rev-vdW-DF2 predicts that an ordered monolayer of the carboxylic acid C5H10O2 (R-COOH → RCOO* + H*, R = butyl, H* on a surface anion) on bare wurtzite ZnO(10-10) (2.98 molecules per nm², 1 per cell) (remark: this kind of calculation missed its lab check; such tilts were far too large) has a tilt of the tails from the surface normal of 62 degrees.